Simulation summary

| Formula | Space group | System | Theory | Result |
|---|---|---|---|---|
| monoclinic Zn₂CdMgSe₂S₂ | C2, no. 5 | -0.75% biaxial strain in the (001) plane | DFT (LDA) | elastic strain energy 0.669 meV/atom; direction-averaged in-plane stress σ_ip (positive for tension) -0.630 GPa |
| tetragonal NbSiP | P4/nmm, no. 129 | - | BLYP | ΔE_f -0.46 eV/atom |